Si-C bond cleavage of the Si(OH)3-CH2F cluster by molecular HF in aqueous solution (pristine or plasma-exposed low-k film model), plus 3 explicit H2O, etchant conc. 1 M, proceeding associatively; DLPNO-CCSD(T)/CBS//B3LYP-D4 plus ωB97M-V/SMD solvation (remark: this method missed its lab check; the change with temperature is unreliable); lg(k/s⁻¹) per bond from Eyring theory at 80 °C and c(etchant) = 1 mol/L -11.8
rutile titanium dioxide, substitutional iridium impurity at the titanium site, charge +2, spin 3/2, about D2h symmetry, nucleus: Ti with 6 O at 1.86 to 2.06 Å, 3.06 Å from the atom with the most spin, mean of 2 alike; DD-PBE0 on HSE06 geometries (remark: not checked against measurements); nuclear quadrupole coupling constant CQ of ⁴⁷Ti 10.5 MHz